crystal & case & theory & remark & result \\
\hline
a-SiO2 with a surface OH coverage of 4.1 per nm² & reaction O-H* + Ru(EtCp)2 → O-Ru(EtCp)* + EtCpH (Ru(EtCp)2 = bis(ethylcyclopentadienyl)ruthenium) at a full inhibitor layer of trimethoxy(phenyl)silane (bound by SiPh(OMe)3 + H* → SiC8H11O2* + CH4O; 2.1 per nm²), less one molecule per cell,, 1.45 nm² supercell, gas pressure 10 Pa & transition-state theory on HSE06-D3(BJ)//r2SCAN+rVV10 & not checked against measurements; one patch of a glass that a learned potential made; the product can fall back, so it assumes a further step that takes 1 s; the reference layer relaxed to a lower form; the slab has a lower form; with estimated vibrations & log10 of the net turnover frequency in s⁻¹ at 150 °C, neglecting competing reactions -20.9; log10 of the net turnover frequency in s⁻¹ at 250 °C, neglecting competing reactions -18.7; log10 of the net turnover frequency in s⁻¹ at 350 °C, neglecting competing reactions -15.6 \\
amorphous Si3N4 with 4.3 NH2 and 4.3 NH per 100 Å² of surface & reaction N-H* + MoOF4 → N-MoOF3* + HF at a full inhibitor layer of acetic acid (bound by AcOH + NH2* → C2H3O2* + NH3; 4.3 per nm²), less one molecule per cell,, 1.16 nm² supercell, gas pressure 10 Pa & transition-state theory on HSE06-D3(BJ)//r2SCAN+rVV10 & not checked against measurements; its edge-sharing tetrahedra may be unusually reactive; one patch of a glass that a learned potential made; the slab has a lower form; with estimated vibrations & log10 of the net turnover frequency in s⁻¹ at 250 °C, neglecting competing reactions 1.2; log10 of the net turnover frequency in s⁻¹ at 400 °C, neglecting competing reactions 0.9; log10 of the net turnover frequency in s⁻¹ at 550 °C, neglecting competing reactions 0.8 \\
a-HfO2 with a surface OH coverage of 6.7 per nm² & reaction [CH3O3S]* + HfCp(NMe2)3 → NMe2* + [CH3O3S]Hf(C5H5)(NMe2)2* (HfCp(NMe2)3 = (cyclopentadienyl)tris(dimethylamido)hafnium) at a full inhibitor layer of methanesulfonic acid (bound by MeSO3H + OH* → CH3SO3* + H2O; 4.2 per nm²), 1.19 nm² supercell, gas pressure 10 Pa & transition-state theory on r2SCAN+rVV10 & not checked against measurements; from a constrained structure, not a true saddle; in the adsorbed product the ligand only bridges to the surface; one patch of a glass that a learned potential made; other bonds change too; the product can fall back, so it assumes a further step that takes 1 s; with estimated vibrations & log10 of the net turnover frequency in s⁻¹ at 150 °C, neglecting competing reactions -22.6; log10 of the net turnover frequency in s⁻¹ at 250 °C, neglecting competing reactions -19.7; log10 of the net turnover frequency in s⁻¹ at 350 °C, neglecting competing reactions -18.2 \\
pristine Ru(0001) & reaction RuO4 → RuO3* + O* at a full inhibitor layer of butanal (bound by butanal → C4H7O* + ½ H2; 3.8 per nm²), 1.57 nm² supercell, gas pressure 10 Pa & transition-state theory on r2SCAN+rVV10 & not checked against measurements; from a constrained structure, not a true saddle; the adsorbed precursor is ionized, so this holds only at about one per cell; the inhibitors move aside, over an unknown barrier; the rate leaves out the wait in a deeper state, so may be far too fast; the top may be a constrained point on the way into the layer; with estimated vibrations & log10 of the net turnover frequency in s⁻¹ at 150 °C, neglecting competing reactions 4.3; log10 of the net turnover frequency in s⁻¹ at 250 °C, neglecting competing reactions 4.2; log10 of the net turnover frequency in s⁻¹ at 350 °C, neglecting competing reactions 4.0 \\
Cu2O(100) with a bridging OH density of 5.6 nm⁻², as a model of the native oxide on Cu & reaction Mo(MeCp)(CO)2(NO) → Mo(CO)2(NO)* + MeCp* (Mo(MeCp)(CO)2(NO) = dicarbonyl(methylcyclopentadienyl)(nitrosyl)molybdenum), 1.43 nm² supercell, gas pressure 10 Pa & transition-state theory on r2SCAN+rVV10 & this method missed its lab check on sticking probabilities; the product can fall back, so it assumes a further step that takes 1 s; with estimated vibrations & log10 of the net turnover frequency in s⁻¹ at 150 °C, neglecting competing reactions -21.3; log10 of the net turnover frequency in s⁻¹ at 250 °C, neglecting competing reactions -20.1; log10 of the net turnover frequency in s⁻¹ at 350 °C, neglecting competing reactions -19.2; log10 of the net turnover frequency in s⁻¹ at 450 °C, neglecting competing reactions -18.6 \\
pristine W(110) & reaction MoF6 → MoF6* (between the inhibitors) at a full inhibitor layer of pyridine (bound by pyridine → C5H4N* + ½ H2; 4.7 per nm²), less one molecule per cell,, 1.48 nm² supercell, gas pressure 10 Pa & transition-state theory on rev-vdW-DF2//r2SCAN+rVV10 & not checked against measurements; from a constrained structure, not a true saddle; other bonds change too; the adsorbed precursor is ionized, so this holds only at about one per cell; the inhibitors move aside, over an unknown barrier; the top may be a constrained point on the way into the layer; with estimated vibrations & log10 of the net turnover frequency in s⁻¹ at 250 °C, neglecting competing reactions 4.1; log10 of the net turnover frequency in s⁻¹ at 400 °C, neglecting competing reactions 3.4; log10 of the net turnover frequency in s⁻¹ at 550 °C, neglecting competing reactions 1.9 \\
clean TiN(100) surface & reaction PhSH → SPh* + H* (by S-H scission, on the surface's metal atoms; PhSH = benzenethiol), 1.16 nm² supercell, gas pressure 10 Pa & transition-state theory on r2SCAN+rVV10 & this method missed its lab check on sticking probabilities; a structure isn't fully relaxed; assumes that the H is carried off; with estimated vibrations & log10 of the net turnover frequency in s⁻¹ at 150 °C, neglecting competing reactions 4.4; log10 of the net turnover frequency in s⁻¹ at 250 °C, neglecting competing reactions 4.3; log10 of the net turnover frequency in s⁻¹ at 350 °C, neglecting competing reactions 4.3; log10 of the net turnover frequency in s⁻¹ at 450 °C, neglecting competing reactions 4.3 \\
a-Ta2O5 with a surface OH coverage of 4.7 per nm² & reaction AcOH → OAc* + H* (by O-H scission; AcOH = acetic acid), 1.27 nm² supercell, gas pressure 10 Pa & transition-state theory on ωB97M-V//r2SCAN+rVV10 & r2SCAN+rVV10 missed its lab check on sticking probabilities; one patch of a glass that a learned potential made; the product can fall back, so it assumes a further step that takes 1 s; the slab has a lower form; with estimated vibrations & log10 of the net turnover frequency in s⁻¹ at 150 °C, neglecting competing reactions -4.5; log10 of the net turnover frequency in s⁻¹ at 250 °C, neglecting competing reactions -3.9; log10 of the net turnover frequency in s⁻¹ at 350 °C, neglecting competing reactions -5.0; log10 of the net turnover frequency in s⁻¹ at 450 °C, neglecting competing reactions -6.4 \\